{"formula": "SbAlSe2Te", "case": "two-dimensional (2D) nanosheet, in the unit cell of SbScSe2Te", "xc": "DFT-r2SCAN", "remark": "doubtful", "IP [eV]": 5.46}
{"formula": "NbRu3O8", "sg": "Cmmm", "case": "uniaxial strain ∥ [100]: -1.5%", "xc": "MACE-MPA-0 (machine-learned potential)", "strain energy [meV atom⁻¹]": 1.661, "tension-positive uniaxial stress [GPa]": -3.177}
{"formula": "NaY2FeO6", "sg": "R-3", "case": "uniaxially strained by +3% along [0001], zero transverse strain", "xc": "DFT-PBEsol", "mh* (harmonic average over directions) [m0]": 3.813, "largest single-site spin moment (m_max) [μ_B]": 2.390, "strain energy [meV atom⁻¹]": 3.920, "tension-positive uniaxial stress [GPa]": 3.989}
{"formula": "palladium monosilicide (PdSi)", "sg": "P213", "xc": "PW91", "formation energy from the elements [eV/atom]": -0.34, "expt.": "PdSi (Pnma): formation enthalpy = -54 kJ/mol"}
{"formula": "zirconium monochloride (ZrCl)", "sg": "R-3m", "xc": "MACE-MPA-0 (machine-learned potential)", "remark": "doubtful: it includes the strain energy of another functional's geometry", "formation energy from the elements [eV/atom]": -1.37, "expt.": "formation enthalpy = -63 kcal/mol (single crystal, 298.15 K)"}
{"formula": "B2 AuCd", "sg": "Pm-3m", "case": "+0.8% biaxial strain in the (001) plane", "xc": "revPBE", "density of states N(E) averaged over approximately EF ± 0.2 eV [states/eV per atom]": 0.251, "Fermi-surface average of vF [10⁵ m/s]": 15.27, "strain energy [meV atom⁻¹]": 0.841, "⟨σ∥⟩ (tension positive) [GPa]": 0.642}
{"formula": "GaAlAsSb", "sg": "R3m", "xc": "PBE+D3(BJ)", "electron effective mass m* [m0]": 0.08}
{"formula": "Co3IrSiGe", "sg": "Pm", "xc": "DFT-r2SCAN", "remark": "doubtful: it includes the strain energy of another functional's geometry", "formation energy from the elements [eV/atom]": -0.19}